DFT results

compound & space group & system & functional & remark & formation energy [eV] \\
\hline
CdGa$_{2}$Se$_{2}$Te$_{2}$ & P1 & neutral F in an interstitial position, 35-atom cell, μ$_{i}$ = μ$_{i}$(pure element) & PBEsol & - & -1.65 \\
LiF$_{2}$H & P6$_{3}$/mmc & neutral H vacancy, 32-atom cell, μ$_{i}$ = μ$_{i}$(pure element) & SevenNet-l3i5+D3(BJ) (machine-learned potential) & - & 3.24 \\
Ga$_{8}$P$_{3}$As$_{5}$ & R3m & neutral O in an interstitial position, 48-atom cell, μ$_{i}$ = μ$_{i}$(pure element) & r²SCAN & - & -1.55 \\
CaAu7 & Fm-3m & neutral Au vacancy (next to 10 Au and 2 Ca), 32-atom cell, Au-rich & PBEsol & - & 0.53 \\
ZB InP & - & neutral In vacancy, In-rich environment, 32 atoms per supercell & SevenNet-l3i5 (machine-learned potential) & - & 2.83 \\
PdGa$_{5}$ & I4/mcm & neutral Ga-on-Pd antisite, Pd-rich environment, 24 atoms per supercell & PET-MAD-S 1.6 (machine-learned potential) & - & 2.76 \\
BaLaBi & I4/mmm & neutral La-on-Ba antisite, 30-atom cell, μ$_{i}$ = μ$_{i}$(pure element) & r²SCAN & - & 0.58 \\
SrAg$_{8}$Ga$_{4}$ & C2/m & neutral Ag vacancy (10-fold site), 26-atom cell, μ$_{i}$ = μ$_{i}$(pure element) & r2SCAN+SOC & doubtful: it includes the strain energy of another functional's geometry & 0.56 \\
NbWS$_{2}$Se$_{2}$ & P3m1 & neutral Se vacancy (site 4 of 4), 48-atom cell, μ$_{i}$ = μ$_{i}$(pure element) & optB88-vdW & - & 2.19 \\
HgTeSe$_{2}$ & C2/m & neutral Te vacancy, 36-atom cell, μ$_{i}$ = μ$_{i}$(pure element) & optB88-vdW & doubtful & 0.94 \\
MoV$_{4}$SSe$_{9}$ & R3m & neutral Se vacancy (site 3 of 9), 45-atom cell, μ$_{i}$ = μ$_{i}$(pure element) & r2SCAN+D3(BJ) & doubtful: it includes the strain energy of another functional's geometry & 1.21 \\
Hf$_{2}$Al$_{2}$Si$_{2}$C$_{5}$ & R3m & neutral Al-on-Hf antisite (6-fold site), 44-atom cell, μ$_{i}$ = μ$_{i}$(pure element) & LDA & doubtful: it includes the strain energy of another functional's geometry & 3.19 \\
InCoTiSe$_{3}$ & P2$_{1}$/m & neutral In vacancy, 36-atom cell, μ$_{i}$ = μ$_{i}$(pure element) & PET-OMat-S (machine-learned potential) & - & 0.12 \\
FeNi$_{2}$InC & P4/mmm & neutral In vacancy, 30-atom cell, μ$_{i}$ = μ$_{i}$(pure element) & PBEsol & not the ground state; doubtful & 2.27 \\
MgCo$_{6}$GaC$_{2}$ & Fm-3m & neutral Ga vacancy, 40-atom cell, μ$_{i}$ = μ$_{i}$(pure element) & r²SCAN & - & 2.86 \\
Mg$_{4}$Pt$_{2}$PdAu & R-3m & neutral Au-on-Pt antisite, 32-atom cell, μ$_{i}$ = μ$_{i}$(pure element) & SevenNet-0 (machine-learned potential) & - & 0.43 \\